Simulation summary

r2SCAN+D3(BJ) predicts that ZrTiSi2 [Pmn21] has a density of states within about 0.2 eV of the Fermi level of 0.262 states/eV per atom.

PBE predicts that a film, in (111) orientation, of Au (~12 Å thick, outermost Au replaced by Pd) has a density of states within about 0.2 eV of the Fermi level of 0.551 states/eV per atom.

PBEsol gives HfZrNiP [P2_1/m] a density of states within about 0.2 eV of the Fermi level of 0.729 states/eV per atom.

RPBE gives the (100) surface of Ni2GeSi [Pmn21] (3.4 Å film) a density of states within about 0.2 eV of the Fermi level of 0.688 states/eV per atom.

PBEsol gives the (101) surface of Zr2Ga [I4/mcm] (6.3 Å film) a density of states within about 0.2 eV of the Fermi level of 1.048 states/eV per atom.

PBEsol gives the (10-10) face of TiMoN2 [P-3m1] (9.8 Å thick layer) a density of states within about 0.2 eV of the Fermi level of 0.441 states/eV per atom.

PBEsol gives CaCdPb [P-62m] a density of states within about 0.2 eV of the Fermi level of 0.210 states/eV per atom.

PBEsol gives the (0001) face of Co2AlSi2 [P-3m1] (13.9 Å thick layer) a density of states within about 0.2 eV of the Fermi level of 0.282 states/eV per atom.

PBE predicts that the (001) surface of Mn [Fm-3m] (3.5 Å film) (remark: doubtful) has a density of states within about 0.2 eV of the Fermi level of 1.692 states/eV per atom.

r²SCAN gives the (11-20) face of RuPt [P-6m2] (5.5 Å thick layer) a density of states within about 0.2 eV of the Fermi level of 1.589 states/eV per atom.

r2SCAN+rVV10 gives the (1 1 1) face of LaB6 [Pm-3m] (11.9 Å thick layer) a density of states within about 0.2 eV of the Fermi level of 0.115 states/eV per atom.

PBE+D3(BJ) gives a sheet of NbS2 [P63mc] (2 layers) a density of states within about 0.2 eV of the Fermi level of 0.585 states/eV per atom.

RPBE predicts that the (11-20) face of BiRuO3 [R3c] (8.7 Å thick layer) has a density of states within about 0.2 eV of the Fermi level of 0.686 states/eV per atom.

LDA predicts that the (11-20) face of ordered Zr0.5Ti0.5N [P-6m2] (9.1 Å thick layer) has a density of states within about 0.2 eV of the Fermi level of 0.499 states/eV per atom.

r2SCAN+rVV10 gives the (1 1 0) face of GdC2 [I4/mmm] (13.0 Å thick layer) (remark: not the ground state) a density of states within about 0.2 eV of the Fermi level of 0.256 states/eV per atom, a spin polarisation near the Fermi level of -13.99 % and a largest spin moment on one atom of 6.766 μB.

WC predicts that the (1 0 1) face of CoNiSi4 [P4/mmm] (12.3 Å thick layer) has a density of states within about 0.2 eV of the Fermi level of 0.258 states/eV per atom.